{"compound": "Cs3SrPu2O9", "space_group": "Cm", "method": "r2SCAN+U", "volume per atom [Å3/atom]": 18}
{"compound": "MgMnAs", "space_group": "P4/nmm", "method": "DFT-r2SCAN", "magnitude of C_Q(Mn) [MHz]": 15.0, "frequency of the uppermost Mn NQR line [MHz]": 4.47, "As-site V_zz [×10²¹ V/m²]": 4.61, "As-site field-gradient asymmetry parameter": 0.13, "magnitude of C_Q(As) [MHz]": 34.7, "frequency of the uppermost As NQR line [MHz]": 17.4}
{"compound": "Sr2AuGaP", "space_group": "P21/m", "method": "r2SCAN+rVV10", "nearest-neighbour Ga–P distance [Å]": 2.43, "nearest-neighbour Au–Ga distance [Å]": 2.54, "nearest-neighbour Sr–Ga distance [Å]": 3.07, "nearest-neighbour Sr–P distance [Å]": 3.09}
{"compound": "CeErTe3", "space_group": "Cmcm", "method": "r2SCAN+rVV10", "formation enthalpy [eV atom⁻¹]": -1.7}
{"compound": "SrTaO2N", "space_group": "Pmc21", "method": "DFT-r2SCAN", "second-order elastic constant C44 [GPa]": 74.3, "second-order elastic constant C55 [GPa]": 104, "second-order elastic constant C66 [GPa]": 113}
{"compound": "Tl2Mo2O7", "space_group": "P-1", "method": "DFT-r2SCAN", "oxygen 2p occupation number per atom": 4.7, "O 2p-band center vs. VBM (occupied states) [eV]": -2.61}
{"compound": "Ca2Pd5Zn2Bi", "space_group": "P4/mbm", "method": "DFT-r2SCAN", "CIE L*": 80, "CIELAB a*": 2, "CIE 1976 b* coordinate": 1, "CIELAB chroma C*": 2}
{"compound": "Sc3AuZn2", "space_group": "P-3m1", "method": "DFT-r2SCAN", "nearest-neighbour Sc–Zn distance [Å]": 2.83, "nearest-neighbour Sc–Au distance [Å]": 2.90}
{"compound": "Sc3Zn2Ga", "space_group": "P4/mmm", "method": "DFT-r2SCAN", "interband imaginary permittivity ε″ at 0.5 eV": 9.9, "interband imaginary permittivity ε″ at 0.75 eV": 4.5, "interband imaginary permittivity ε″ at 1 eV": 10, "interband imaginary permittivity ε″ at 1.25 eV": 23, "interband imaginary permittivity ε″ at 1.5 eV": 28, "interband imaginary permittivity ε″ at 2 eV": 22}
{"compound": "SrPtAs2", "space_group": "Cmcm", "method": "DFT-r2SCAN", "unscreened Drude ħω_p [eV]": 4.47, "minimum principal-axis bare plasma energy ħω_p,min [eV]": 2.69, "energy of the lowest-lying plasmon [eV]": 13.34, "Q_LSP (−ε′/ε″) at 633 nm": 0.20, "solar absorptance α_s (opaque) [%]": 45, "daylight transmittance of a 10 nm film [%]": 44}
{"compound": "CsAgCo2Br6", "space_group": "C2/c", "method": "r2SCAN+U+rVV10", "volume per atom [Å3/atom]": 31}
{"compound": "La8CoRh2Pd", "space_group": "P2/m", "method": "DFT-r2SCAN", "average volume of lanthanum atoms by Bader partitioning [Å³]": 30.7, "average volume of cobalt atoms by Bader partitioning [Å³]": 29.4, "average volume of rhodium atoms by Bader partitioning [Å³]": 36.0, "average volume of palladium atoms by Bader partitioning [Å³]": 38.9}
{"compound": "Ra4TeI5", "space_group": "Immm", "method": "r2SCAN+rVV10", "reflectivity (450 nm) [%]": 11, "reflectivity (550 nm) [%]": 8, "reflectivity (633 nm) [%]": 6, "reflectivity (650 nm) [%]": 6}
{"compound": "K6H5Cl", "space_group": "C2/m", "method": "DFT-r2SCAN", "E_above_hull [meV/atom]": 12, "crystal binding energy relative to isolated atoms [eV atom⁻¹]": 2.11, "ρ [g/cm³]": 1.56}
{"compound": "La4CrOS6", "space_group": "Cm", "method": "DFT-HSE06", "calculated direct gap E_g^dir [eV]": 2.12}
{"compound": "Sn4GeS6", "space_group": "Cc", "method": "DFT-HSE06", "calculated E_g [eV]": 1.7}
{"compound": "BaCu2Ga5", "space_group": "Immm", "method": "DFT-r2SCAN", "modulus of rigidity [GPa]": 40.0, "elastic modulus [GPa]": 100, "Poisson's ratio ν": 0.25, "ρ [g/cm³]": 6.80, "bulk modulus under hydrostatic loading [GPa]": 66.1, "universal elastic anisotropy (A_U)": 0.38}
{"compound": "Eu(OH)I", "space_group": "C2/m", "method": "DFT-r2SCAN", "electron effective mass along a direction 14° from [101] [m0]": 0.31, "effective electron mass in the b direction [m0]": 0.32, "electron effective mass along a direction 14° from [10−1] [m0]": 0.34}
{"compound": "Sr2Sb2O5", "space_group": "Pnma", "method": "DFT-r2SCAN", "m_h* (∥ c) [m0]": 0.36, "hole effective mass along the b axis [m0]": 2.2, "hole eff. mass (a direction) [m0]": 24}
{"compound": "RbK2CrO4", "space_group": "Fmm2", "method": "r2SCAN+U", "volume per atom [Å3/atom]": 18}
{"compound": "Li3YNp2Se6", "space_group": "C2/m", "method": "DFT-r2SCAN", "calculated E_g [eV]": 0.6}
{"compound": "Sc2(SeO4)3", "space_group": "P21/c", "method": "DFT-r2SCAN", "conduction-band effective mass [m0]": 1.70}
{"compound": "SrCe2Se4", "space_group": "I-42d", "method": "r2SCAN+rVV10", "formation enthalpy [eV atom⁻¹]": -2.3}
{"compound": "Na3YbSi2O7", "space_group": "P63/m", "method": "DFT-r2SCAN", "average net Bader charge per Na atom [e]": 0.88, "average net Bader charge per Yb atom [e]": 2.22, "average net Bader charge per Si atom [e]": 3.31, "average net Bader charge per O atom [e]": -1.64}
{"compound": "Cs3IrH6", "space_group": "Fm-3m", "method": "DFT-r2SCAN", "E(VB) − E(VB−1) [eV]": 0.00}
{"compound": "AgAlBr3Cl", "space_group": "P1", "method": "r2SCAN+rVV10", "E(VB) − E(VB−1) [eV]": 0.03}
{"compound": "Y4GePTe2", "space_group": "P2/m", "method": "r2SCAN+rVV10", "nearest-neighbour Y–P distance [Å]": 2.84, "nearest-neighbour Y–Ge distance [Å]": 2.85, "nearest-neighbour Y–Te distance [Å]": 3.12}
{"compound": "FeAsO2Cl", "space_group": "P21/m", "method": "r2SCAN+U", "iron 3d occupation number per atom": 6.2, "Fe 3d-band center vs. VBM (occupied states) [eV]": -3.88, "arsenic 4s occupation number per atom": 1.5, "As 4s-band center vs. VBM (occupied states) [eV]": -7.91, "arsenic 4p occupation number per atom": 1.7, "As 4p-band center vs. VBM (occupied states) [eV]": -4.71}
{"compound": "La2Rh4GaP3", "space_group": "P-4m2", "method": "DFT-r2SCAN", "abs. cross section per particle volume (small sphere in water, 400–700 nm) [μm²/μm³]": 17, "abs. cross section per particle volume (small sphere in water, 700–1350 nm) [μm²/μm³]": 6.6}
{"compound": "TlHgInCl2", "space_group": "P21/m", "method": "r2SCAN+rVV10", "formation enthalpy [eV atom⁻¹]": -0.8}
{"compound": "Ag3Sn3Se8", "space_group": "R-3m", "method": "DFT-HSE06", "calculated E_g [eV]": 0.0}
{"compound": "Ba3CaTe2O9", "space_group": "P-3m1", "method": "DFT-r2SCAN", "calculated energy gap including spin-orbit interaction [eV]": 0.00}